unsupported (011) nanosheet comprising 16 cationic layers of m-Hf₀.₅Zr₀.₅O₂ (P21/c), bare, with alternating planes of hafnium and zirconium; r²SCAN+rVV10 (remark: not checked against measurements); cation layer 1 effective coordination number (layers numbered from the higher-vacuum-level side) 5.3; cation layer 2 effective coordination number (layers numbered from the higher-vacuum-level side) 6.4; cation layer 3 effective coordination number (layers numbered from the higher-vacuum-level side) 6.8; cation layer 4 effective coordination number (layers numbered from the higher-vacuum-level side) 6.7; cation layer 5 effective coordination number (layers numbered from the higher-vacuum-level side) 6.8; cation layer 6 effective coordination number (layers numbered from the higher-vacuum-level side) 6.7
a free-standing (010) film of 2 cation layers cut from polar orthorhombic (Pca21) ZrO2, polar axis c, with 2 H2O taken up on each face per 27 Å² cell; r²SCAN+rVV10 (remark: not checked against measurements); ECoN in cation layer 1 from the surface (mean of both sides) 6.7
substrate-free HfO₂ film 2 cation layers thick, cut parallel to the (100) plane of the non-polar Pbcn crystal, clean slab, indexed to a 4.9 × 5.7 × 5.2 Å bulk cell; r²SCAN+rVV10 (remark: not checked against measurements; the film left that phase as it relaxed, and what it became depends on the search); ECoN in cation layer 1 from the surface (mean of both sides) 5.0